Calculated properties

Li₂MoF₆ (P312) was studied in MACE-MPA-0 (machine-learned potential) (remark: without LO-TO splitting), where its top zone-centre optical mode equals 551 cm^-1.

Within GGA-PBEsol, Mg₂CdZnO₄ (Pm) (uniaxially strained by +0.8% along [100]) (remark: without LO-TO splitting) is found to have a top zone-centre optical mode of 584 cm^-1.

V₅CoPb₂ (P-4m2) was studied in MACE-MPA-0 (machine-learned potential) (remark: without LO-TO splitting), where its top zone-centre optical mode equals 202 cm^-1.

RePt₃O₆ (Cmmm) was studied in HSE06 (remark: without LO-TO splitting), where its top zone-centre optical mode equals 724 cm^-1.

TiSn₂S₆ (R-3) was studied in rVV10 (remark: without LO-TO splitting), where its top zone-centre optical mode equals 306 cm^-1.

Sc₂Ag₂Cu₂InSn (P-4m2) was studied in PET-MAD-S 1.6 (machine-learned potential) (remark: without LO-TO splitting), where its top zone-centre optical mode equals 226 cm^-1.

MnPt2PdCo2 (P4mm) was studied in SevenNet-l3i5 (machine-learned potential) (remark: without LO-TO splitting), where its top zone-centre optical mode equals 335 cm^-1.

Within GGA-PBEsol, PbSi₈C (R3m) (remark: without LO-TO splitting) is found to have a top zone-centre optical mode of 715 cm^-1.

Within SevenNet-l3i5 (machine-learned potential), MgCdZn₄Te₆ (P3m1) (remark: without LO-TO splitting) is found to have a top zone-centre optical mode of 253 cm^-1.

C₅₂H₆₂Si₂ (P-1) was studied in rVV10 (remark: doubtful: the cell isn't fully relaxed; without LO-TO splitting), where its top zone-centre optical mode equals 3143 cm^-1.

Within SevenNet-0 (machine-learned potential), MnCoLiAu₆ (Cm) (remark: without LO-TO splitting) is found to have a top zone-centre optical mode of 404 cm^-1.

Within PET-OMAD-S (machine-learned potential), ZnAl₂SnN₄ (Pm) (remark: without LO-TO splitting) is found to have a top zone-centre optical mode of 721 cm^-1.

Au₂GaSb₂ (Cmc2₁) was studied in GGA-PBEsol (remark: without LO-TO splitting), where its top zone-centre optical mode equals 204 cm^-1.

Pb₂MgZnSe₄ (Pmmm) was studied in MACE-MPA-0 (machine-learned potential) (remark: without LO-TO splitting), where its top zone-centre optical mode equals 168 cm^-1.

Within PET-MAD-S 1.6 (machine-learned potential), KMgIrCl6 (P312) (remark: without LO-TO splitting) is found to have a top zone-centre optical mode of 317 cm^-1.

CuMn2Se4 (C2/m) was studied in MACE-MPA-0 (machine-learned potential) (remark: without LO-TO splitting), where its top zone-centre optical mode equals 211 cm^-1.

Pd₂S₃ (R-3m) was studied in rVV10 (remark: without LO-TO splitting), where its top zone-centre optical mode equals 283 cm^-1.

LaAgGa (P6₃/mmc) was studied in GGA-PBEsol (remark: without LO-TO splitting), where its top zone-centre optical mode equals 172 cm^-1.

Within PET-MAD-S 1.6 (machine-learned potential), MoTi₃S₆Se₂ (C2/m) (remark: without LO-TO splitting) is found to have a top zone-centre optical mode of 389 cm^-1.

Ti₂HfC (P6₃/mmc) was studied in PET-OMat-S (machine-learned potential) (remark: without LO-TO splitting), where its top zone-centre optical mode equals 616 cm^-1.

Within GGA-PBEsol, AgScSe₂ (P4₂/m) (remark: without LO-TO splitting) is found to have a top zone-centre optical mode of 361 cm^-1.

Within GGA-PBEsol, CdH₁₂TeO₉ (R3) (remark: without LO-TO splitting) is found to have a top zone-centre optical mode of 3100 cm^-1.

scheelite-type KTcO₄ (biaxially strained by +1.6% in the (001) plane) was studied in GGA-PBEsol (remark: without LO-TO splitting), where its top zone-centre optical mode equals 921 cm^-1.

Cu9In4 (P-43m) (at 2.5 GPa) was studied in GGA-PBEsol (remark: without LO-TO splitting), where its top zone-centre optical mode equals 243 cm^-1.